Calculations on Pm-3m ScPt3(111) on P-3m1 Ba5Ta4O15(0001) with r2SCAN+rVV10 (remark: this method failed a lab check: work of separation) yield a work of separation (WoS) of 1.14 J m⁻².

With r2SCAN+rVV10 with HSE06 band edges, we obtain for ZrNCl monolayer supported on Pt(100) (remark: this method failed a lab check: a barrier's change between two contacts, against spectra) an electron injection barrier of 0.535 eV and a hole injection barrier of 2.346 eV.

In the lab, the interface of SiO2 with SiC (4H) shows a valence band offset of 2.9 eV (SiC's edge is the higher, (0001) face, internal photoemission). With r2SCAN with HSE06 band edges, we obtain for amorphous SiO2 on 4H-SiC(000-1) (remark: a learned potential made the glass; this method missed its lab check) a ΔEv (barrier for holes) of 1.95 eV and an internal photoemission threshold of 4.62 eV.

With r2SCAN+rVV10, we obtain for P-3m1 Sb2Te(0001) on P6322 BaAl2O4(0001) (remark: this method failed a lab check: work of separation) a work of separation (WoS) of 0.42 J m⁻².

With a dielectric-dependent hybrid + spin-orbit coupling, we obtain for the interface of SrTiO₃ with KTaO₃ on a (001) CaHfO₃ substrate a VBO (SrTiO₃ relative to KTaO₃) of 0.401 eV, a computed band gap of SrTiO₃ of 3.372 eV and a computed band gap of KTaO₃ of 3.776 eV.

With r2SCAN, we obtain for GaP(110) contacted by YAu an interfacial energy of -0.33 J m⁻².

With r2SCAN+rVV10, we obtain for MoC(10-10)/ZnIn₂Te₄(100) (remark: this method failed a lab check: work of separation) a work of separation (WoS) of 1.07 J m⁻².

With r2SCAN+rVV10 with HSE06 band edges, we obtain for Ni(111) on β-NaFeO2-type MgSiN₂(100) an electron injection barrier of 3.26 eV.

With HSE06, we obtain for Pt in place of Ti at the interface of C49-TiSi2(131) on Si(111) (1.3×10¹⁴ per cm²) (remark: another sort of site lies lower; an idealized interface; the same calculation in r2SCAN failed its lab check) an electron barrier height of 0.70 eV and a valence-band Schottky barrier of 0.45 eV.

Calculations on VN(100)/BeTe(100) with r2SCAN+rVV10 (remark: this method failed a lab check: work of separation) yield a work of separation (WoS) of 1.31 J m⁻².

Calculations on GaW deposited on amorphous HfSiO₄ with r2SCAN (remark: a learned potential made the glass; this method failed a lab check: effective work function on HfO₂) yield an effective work function (EWF) of 4.251 eV.

Calculations on AlAs(001) contacted by HfGe₂ with r2SCAN with HSE06 band edges (remark: this method failed a lab check: a barrier's change between two contacts on one III–V crystal; this method failed a lab check: a barrier's change between two nitrides or other such compounds on Si or Ge) yield an electron injection barrier of 0.94 eV and a hole injection barrier of 1.05 eV.

With r2SCAN, we obtain for GaAs(100) contacted by Y₂Au an interfacial energy of -1.55 J m⁻².

With r2SCAN+rVV10, we obtain for BaMg₂As₂(0001)/Sc₂Se₃(001) a work of separation (WoS) of 0.67 J m⁻², a shortest nearest-neighbor distance across the interface of 2.54 Å and an interfacial dipole of -0.75 eV.

Calculations on YRh on CdZnTe2(001) with r2SCAN with HSE06 band edges (remark: this method failed its lab check) yield an electron injection barrier of 0.30 eV and a hole injection barrier of 1.18 eV.

With r2SCAN+rVV10, we obtain for Pr(0001)/AgAlO₂(11-20) (remark: this method failed a lab check: work of separation) a work of separation (WoS) of 2.76 J m⁻².

With r2SCAN+rVV10, we obtain for MoSi₂N₄ monolayer supported on Ta₂Se a work of separation without relaxation of 0.346 J m⁻², an interfacial separation d_int of 3.275 Å, a contact work function of 3.816 eV and a vacuum level change (sheet-covered minus bare surface) of -0.072 eV.

With r2SCAN+rVV10, we obtain for Ti₄O₅(101)/K₂Se₃(110) a shortest nearest-neighbor distance across the interface of 2.41 Å and an interfacial dipole of -0.84 eV.

With r2SCAN, we obtain for N-site C at the interface of TiN(111) with GaN(10-10) (impurity sheet density 3.03×10¹⁴ cm⁻²) (remark: a lone dopant may differ; an idealized interface; this method failed its lab check on Si and Ge) an electron Schottky barrier height shift, doped minus undoped of 0.19 eV.

With HSE06 + spin-orbit coupling, we obtain for the interface of CdSe₀.₁₈₇₅Te₀.₈₁₂₅ with Hg₀.₅Cd₀.₅Te on a (001) CdTe substrate a CBO (Hg₀.₅Cd₀.₅Te relative to CdSe₀.₁₈₇₅Te₀.₈₁₂₅) of -0.418 eV, a VBO (CdSe₀.₁₈₇₅Te₀.₈₁₂₅ relative to Hg₀.₅Cd₀.₅Te) of -0.285 eV, a computed band gap of CdSe₀.₁₈₇₅Te₀.₈₁₂₅ of 1.128 eV and a computed band gap of Hg₀.₅Cd₀.₅Te of 0.425 eV.

Calculations on Al₃Sc(111) on fluorite-type ThO₂(111) with r2SCAN+rVV10 (remark: this method failed a lab check: a work of adhesion's change between two substrates) yield an interfacial cleavage energy of 0.98 J m⁻², a W_adh (upper limit 2 × metal surface energy) of 0.98 J m⁻² and a wetting angle θ of 110 °.

Calculations on TlAgTe(100)/PbPo(111) with r2SCAN+rVV10 yield a work of separation (WoS) of 0.72 J m⁻², a shortest nearest-neighbor distance across the interface of 3.31 Å and an interfacial dipole of -0.10 eV.

Calculations on the TiS₂(0001)/SiO₂(101) [I-42d] heterointerface with r2SCAN+rVV10 with HSE06 band edges yield a VBO (TiS₂ relative to SiO₂) of 4.36 eV and a CBO (TiS₂ relative to SiO₂) of -2.85 eV.

With r2SCAN with HSE06 band edges, we obtain for GaN(000-1) contacted by Zr₅Ge₃ (remark: this method failed its lab check) an electron injection barrier of 0.80 eV and a hole injection barrier of 2.36 eV.